Computed values

Calculations on monoclinic SrNi4P6 in C2/c with DFT-r2SCAN yield a mean Bader atomic volume of strontium of 16.4 Å³, a mean Bader atomic volume of nickel of 12.2 Å³ and a mean Bader atomic volume of phosphorus of 16.2 Å³.